First-principles data

When Zr3Au2N2 (space group R-3m) is calculated with r2SCAN, the density is 10.57 g/cm³, the energy above competing phases is 132 meV/atom, the cohesive energy is 6.04 eV/atom and the states at Fermi level is 0.30 per eV per atom. We ran PBEsol on YNiIn2 (space group I4mm) and found that its density is 7.90 g/cm³ and its states at Fermi level is 0.40 per eV per atom. We ran r²SCAN+rVV10 on BiSiS3 (space group R-3) and found that its density is 4.55 g/cm³, its energy above competing phases is 51 meV/atom and its cohesive energy is 3.87 eV/atom. When GaS (space group P-62c) is calculated with r²SCAN+rVV10, the density is 3.79 g/cm³, the energy above competing phases is 8 meV/atom and the cohesive energy is 3.82 eV/atom. In experiments on GaS (P63/mmc), the density is 3.86 g/cm³ (298 K). When Ti5CN4 (space group I4/m) is calculated with r2SCAN, the density is 5.32 g/cm³, the energy above competing phases is 1 meV/atom, the cohesive energy is 6.79 eV/atom and the states at Fermi level is 0.38 per eV per atom. We ran r²SCAN+U on FeHf(BO3)2 (space group P-1) and found that its density is 5.81 g/cm³ and its energy above competing phases is 5 meV/atom. When CoPt2Cu (space group P4/mmm) is calculated with r2SCAN, the density is 15.75 g/cm³, the energy above competing phases is 19 meV/atom, the cohesive energy is 5.15 eV/atom and the states at Fermi level is 0.45 per eV per atom. We ran r2SCAN on Hf9ZrInGa3C6Sb (space group P3m1) and found that its density is 10.76 g/cm³, its energy above competing phases is 75 meV/atom and its cohesive energy is 6.64 eV/atom. We ran r2SCAN on K2Cu3AlTe4 (space group C222) and found that its density is 5.00 g/cm³, its energy above competing phases is 34 meV/atom and its cohesive energy is 3.21 eV/atom. We ran r2SCAN on Zn2Ti3Nb2N4 (space group R-3m) and found that its density is 6.67 g/cm³, its energy above competing phases is 95 meV/atom, its cohesive energy is 5.74 eV/atom and its states at Fermi level is 0.35 per eV per atom. We ran r2SCAN on Ti3SnO8 (space group P-4m2) and found that its density is 4.50 g/cm³, its energy above competing phases is 42 meV/atom and its cohesive energy is 6.26 eV/atom. We ran r²SCAN+U on MgV3O6 (space group P1) and found that its density is 4.05 g/cm³ and its energy above competing phases is 95 meV/atom.